Q: What does vdW-DF-C09 give for a (0001) slab of Ta5Mo2 (about 13 Å thick ({111} on the underlying cubic axes))?
A: The D(E) averaged from about 0.2 eV below to about 0.2 eV above E_F is 1.114 states/eV per atom.

Task: estimate the HSE06 result for a neutral Ba monovacancy (V(Ba)) (site 1 of 2) in trigonal LiBa3Nb2O9 (space group #164) (45-atom cell, from the pure elements) (remark: doubtful: it includes the strain energy of another functional's geometry).
Answer: defect formation energy 11.08 eV

In experiments on undoped Sc2O3 (cubic, Ia-3), the band gap is 6.0 eV.
Q: What does HSE06 give for a Sr atom occupying a Sc lattice site (Sr(Sc)) (site 1 of 2) in cubic Sc2O3 (1 in 16) (remark: doubtful: the k-mesh, or the interpolation on it, may be too coarse)?
A: The calculated maximum gap around the Fermi energy is 5.456 eV.

Task: estimate the HSE06 result for a neutral Hf vacancy (site 3 of 4) in Hf4Zr4C7N (space group Cm) (48-atom cell, from the pure elements) (remark: doubtful: it includes the strain energy of another functional's geometry).
Answer: defect formation energy 10.96 eV

Task: estimate the r²SCAN result for a N atom occupying an O lattice site (N(O)) (next to 3 Ca and 3 Cd) in trigonal Ca2CdO3 (space group #164) (1 in 12).
Answer: 193 nm refractive index 2.112 and k at 193 nm 0.873

Q: What does SevenNet-l3i5 (machine-learned potential) give for the (100) surface of Sc3PdO (space group I4/mcm) (6.0 Å film)?
A: The surface energy γ is 0.86 J/m^2.

Task: estimate the r²SCAN+D3(BJ)-ATM result for a neutral Nb monovacancy (v(Nb)) (site 2 of 2) in trigonal TaNb2VN4 (space group #156) (32-atom cell, from the pure elements).
Answer: defect formation energy 4.07 eV

Task: estimate the HSE06 result for a neutral Si monovacancy (V(Si)) (site 1 of 5) in tetragonal SnSi3 (space group #115) (24-atom cell, Sn-rich) (remark: doubtful: it includes the strain energy of another functional's geometry).
Answer: defect formation energy 2.86 eV

Q: What does r²SCAN give for a (100)-oriented surface of tetragonal SrZnRhSn2 (space group #129) (6.9 Å film) (remark: doubtful)?
A: The D(E) averaged from about 0.2 eV below to about 0.2 eV above E_F is 0.515 states/eV per atom.

Q: What does PBEsol give for a neutral Ta monovacancy (V(Ta)) (site 1 of 3) in tetragonal Ta5Mo (space group #123) (24-atom cell, Mo-rich)?
A: The defect formation energy is 3.19 eV.

Task: estimate the AM05 result for monoclinic Cs2Rb4Au6SbAs3 (space group #6) (remark: doubtful).
Answer: electron band mass 0.32 m₀

Task: estimate the r²SCAN result for orthorhombic TiMo3Te8 (space group #25).
Answer: D(E) averaged from about 0.4 eV below to about 0.4 eV above E_F 0.426 states/eV per atom

Q: What does PBEsol give for a Cl atom occupying a S lattice site (Cl(S)) (site 1 of 8) in trigonal Hf2ZrNbS8 (space group #156) (1 in 32) (remark: doubtful: it includes the strain energy of another functional's geometry)?
A: The substitutional energy is -0.24 eV.

Q: What does SevenNet-l3i5 (machine-learned potential) give for a Mo atom occupying a Mn lattice site (Mo(Mn)) (14-fold site) in tetragonal ThMn12 (space group #139) (1 in 24)?
A: The substitutional energy is 0.27 eV.

Task: estimate the HSE06 result for cubic NaTl2AlF6 (space group #225).
Answer: cell length a 8.416 Å, density 6.381 g/cc, average nearest-neighbor distance ⟨d_NN⟩ 2.115 Å and minimum nearest-neighbour distance 1.828 Å

Q: What does r²SCAN-L give for monoclinic InGaAl4N2P4 (space group #8)?
A: The electron band mass is 0.20 m₀.